Simulation summary

compound & symmetry & functional & remark & calculated absorption onset relative to the band gap [eV] & direct absorption edge (α = 10 μm⁻¹) [eV] & absorption coefficient at 589 nm from direct transitions [per μm] & ideal solar cell efficiency η (thickness L = 0.5 μm, direct absorption) [%] \\
\hline
Li3Sc2PuS6 & C2/m & r²SCAN shifted to the HSE06 gap & - & 0.20 & 3.05 & 0.00 & 14.0 \\
SrSn$_2$S$_3$ & P2$_1$/c, #14 & r²SCAN+rVV10 shifted to the HSE06 gap & - & 0.26 & 2.14 & 8.2 & 23.8 \\
LaAcCr$_2$O$_8$ & I$\bar{4}$m2, #119 & r²SCAN+U shifted to the HSE06 gap & - & 0.14 & 4.32 & 0.00 & 8.2 \\
Cs$_2$PtNpO$_6$ & I4/mmm, #139 & r²SCAN shifted to the HSE06 gap & - & 0.48 & 2.24 & 4.3 & 17.1 \\
ScTaIr2Sb2 & Pmn21 & r²SCAN shifted to the HSE06 gap & - & 0.84 & 2.49 & 0.93 & 11.7 \\
KLi$_2$CeSb$_2$ & P$\bar{3}$m1, #164 & r²SCAN+rVV10 shifted to the HSE06 gap & - & 0.23 & 2.07 & 13 & 21.4 \\
HoErCF$_2$ & P3m1, #156 & r²SCAN shifted to the HSE06 gap & 4f levels left out & 0.21 & 2.29 & 0.00 & 17.1 \\
CuCrTaO$_6$ & P4$_2$nm, #102 & r²SCAN+U shifted to the HSE06 gap & - & 0.11 & 1.62 & 29 & 30.3 \\
Cd5TeS4 & R3m & r²SCAN+rVV10 shifted to the HSE06 gap & - & 0.03 & 3.22 & 2.2 & 13.1 \\
K$_6$Tl$_3$Cl$_{14}$ & P3, #143 & r²SCAN+rVV10 shifted to the HSE06 gap & - & 0.06 & 3.14 & 0.00 & 7.5 \\
Pt$_2$BrCl & R3m, #160 & r²SCAN+rVV10 shifted to the HSE06 gap & - & 0.21 & 2.04 & 19 & 24.4 \\
Cs$_4$As$_3$ & Cmcm, #63 & r²SCAN+rVV10 shifted to the HSE06 gap & - & 0.04 & 0.86 & 6.8 & 22.1 \\